DFT results

Formula  Symmetry  System  Method  Remark  Result
monoclinic Al4InBP6  Cm  -  DFT-PBEsol  -  direction-averaged hole mass mh (harmonic mean) 0.316 m₀
orthorhombic Cd7NaO8  Fmmm  closely spaced dopants  DFT-r2SCAN  -  mean density of states in a window of roughly ±0.4 eV centred on EF 0.544 states/eV per atom; E(pair) − E(isolated defects) 0.105 eV
cubic NiSr2SbO6  Fm-3m  -  DFT-PBEsol  -  volume per atom 11.9 Å³ per atom
cubic Cu5Ti  F-43m  -  SevenNet-l3i5 (machine-learned potential)  -  longitudinal wave speed cL in a polycrystal 5.424 km s⁻¹; aggregate shear-wave velocity VS 2.569 km s⁻¹; Debye temperature from elastic wave velocities 367.2 K
orthorhombic SnTa2Se4  Imm2  -  SevenNet-l3i5 (machine-learned potential)  without LO-TO splitting  maximum zone-center phonon frequency (no LO-TO splitting) 240 cm⁻¹
monoclinic Ni5Ge(100)  C2/m  11.0 Å thick film  DFT-HSE06  doubtful: it includes the strain energy of another functional's geometry  specific surface energy 1.50 J m⁻²
trigonal AlGa3P3Sb  P3m1  substitutional Ni on the Ga site (site 2 of 6), 1-in-18 replacement  DFT-r2SCAN  -  maximum site-projected spin moment 0.578 Bohr magnetons
monoclinic CuLi5O4(100)  C2/m  8.9 Å thick film  WC  -  EA 4.47 eV
tetragonal Y5SbBi4(100)  I4/m  9.8 Å thick film  DFT-r2SCAN  -  ⟨dNN⟩ 3.048 angstrom; slab thickness between the outermost nuclei 9.336 angstrom; minimum interatomic distance 2.969 angstrom
hexagonal AgNi2Co3  P-6m2  -  EAM (force field)  -  G_Hill 46.88 GPa; VRH Young's modulus 126.5 GPa; elastic modulus C11 209.6 GPa; elastic modulus C12 121.3 GPa; elastic modulus C13 89.22 GPa; elastic modulus C33 243.9 GPa
orthorhombic Al6Ru  Cmcm  substitutional Sb on the Al site (site 3 of 3), 1-in-24 replacement  vdW-DF-C09  -  mean density of states in a window of roughly ±0.4 eV centred on EF 0.316 states/eV per atom
NiAu2Sb6  P-31m  neutral Sb interstitial, 27-atom cell, from the pure elements  PET-OMat-S (machine-learned potential)  -  formation energy E_f 0.77 eV
orthorhombic Al5Ni2La(010)  Immm  7.0 Å thick film  DFT-r2SCAN  -  E_vac − EF 3.91 eV
Rb2PdSSe  Cmc21  (100) surface, 3.7 Å film  HISS  -  calculated electronic band gap 1.85 eV
rhombohedral AlGaFe3(10-11)  R-3m  16.7 Å thick film  DFT-r2SCAN  doubtful  specific surface energy 1.79 J m⁻²
tetragonal Fe3MnSi8  P4/mmm  substitutional As on the Si site (site 1 of 4), 12.5% As doping  DFT-PBEsol  -  lattice constant a 2.721 angstrom; c lattice constant 20.42 angstrom; average bond length at the dopant site (5 nearest neighbors) 2.390 angstrom; volume change per atom 2.449 %